Simulation summary

Crystal & Case & Functional & Remark & Energy of the conduction valley at 0.21 of the way from Γ to Z relative to the band edge (undoped host) [eV] & Change on doping in the energy of the conduction valley at 0.21 of the way from Γ to Z relative to the band edge [eV] & Energy of the conduction valley at R relative to the band edge (undoped host) [eV] & Change on doping in the energy of the conduction valley at R relative to the band edge [eV] \\
\hline
Sn-doped InAlP2 (P-4m2, 3.12% of Al sites substituted, 3.4×10²⁰ cm⁻³) & ordered alloy, periodic array of neutral dopants, at the undoped r2SCAN lattice, no spin-orbit coupling & r²SCAN & not checked against measurements; its carriers are neither clearly free nor bound & 0.133 & -0.006 & 0.264 & 0.011 \\